Calculated properties

optB88-vdW//r²SCAN+rVV10 predicts that the reaction [C4H7O2]* + MoCl5 → Cl* + [C4H7O2]MoCl4 at a full inhibitor layer of butanoic acid (bound by nPrCOOH + NH2* → C4H7O2* + NH3; 4.3 per nm²), less one molecule per cell, on amorphous Si3N4 surface with 4.3 NH2 nm⁻² and 4.3 NH nm⁻² (1.16 nm² surface unit cell) (remark: not checked against measurements; its edge-sharing tetrahedra may be unusually reactive; one patch of a glass that a learned potential made; the separated products may be too high; the slab has a lower form) has a reaction energy (from the separated reactants to the separated products) of 0.30 eV. PBE0-D3(BJ)//ωB97X-D3(BJ) predicts that the entrance-channel complex of the gas-phase Co(CO)2(NO) + H2O → CoH(OH)(CO)2(NO) oxidative addition (spin-zero state) (remark: not checked against measurements; spin-contaminated) has an enthalpy at 298 K relative to the separated reactants of -50.8 kJ/mol. harmonic transition-state theory on r²SCAN+rVV10//rev-vdW-DF2 predicts that the reaction of adsorbed MoNI3 with adsorbed H to produce adsorbed MoNI2 and HI on the Mo/N-terminated (001) surface of β-Mo2N (remark: the same calculation in rev-vdW-DF2 missed its lab check on barriers; the program warned about an electronic state; the barrier may be far too high, as the path may not begin at the reactant's lowest pose; no saddle, and the path may rise further) has a log10 of the forward rate constant in s⁻¹ (200 °C, per site at unit coverages) of -21.4, a log10 of the forward rate constant in s⁻¹ (300 °C, per site at unit coverages) of -15.6, a log10 of the forward rate constant in s⁻¹ (400 °C, per site at unit coverages) of -11.6 and a log10 of the backward rate constant in s⁻¹ (300 °C, per site at unit coverages) of 1.7. HISS gives a P-for-Si substitution (P_Si) in hafnium silicate in I4_1/amd (total magnetic moment 1 μB for q = -4 and 0 μB for q = -5) (remark: it has rearranged away from the named sites; one charge is never the lowest (negative U); an unsure charge correction; one vibration describes it poorly; such barriers missed their lab check, and real ones can be far lower) a classical capture barrier from the configuration-coordinate curves (electron capture at charge -4) of 0.57 eV and a Marcus capture barrier (electron capture at charge -4) of 0.16 eV. r²SCAN+rVV10 predicts that the reaction Hf* + HCOOH(g) → Hf(HCOO)* + H* (on O) at a top Hf atom (originally bonded to 6 O) on clean monoclinic HfO2(-111) surface (surface unit cell of 1.31 nm²) (remark: not checked against measurements) has a reaction energy of the ligand's uptake of -2.95 eV. r²SCAN+rVV10 gives the polar Pca2₁ phase of HfO2 with 3.12 cat.% Sc and 3.12 cat.% Ta (zero pressure, single Hf30ScTaO64 SQS realization, uniform (no nucleation or domain walls) switching through the tetragonal phase) a volume per cation site (at the transition state) of 33.14 Å³ and a calculated band gap (at the transition state) of 4.49 eV. B2GP-PLYP-D3(BJ)//ωB97X-D3(BJ) gives the gas-phase dissociation CHCl2Br → CHCl2 + Br (remark: not checked against measurements) a bond dissociation energy at 0 K of 2.43 eV. rev-vdW-DF2 predicts that an antiparallel bilayer of HfS2 sliding from AbC AcB to AbC BaC stacking (at +2% biaxial strain, sites lettered from the bottom, anions in capitals) (remark: not checked against measurements) has a lattice constant (fixed at the lone layer's with this strain) of 3.689 Å, a change in the electrostatic potential step (vacuum above minus below) of -52.3 mV, a switchable 2D polarization (half the magnitude of the change in the vertical dipole per area) of 0.231 pC/m, a 2D elastic constant C11 of one layer of 74.4 N/m and a 2D elastic constant C12 of one layer of 10.0 N/m.